r2SCAN gives the (001) surface of high-temperature BaGeO₃ (12.8 Å film) a mean distance to the nearest neighbour of 1.924 Å, a distance between the film's outermost nuclei of 10.74 Å and a shortest distance between two atoms of 1.709 Å.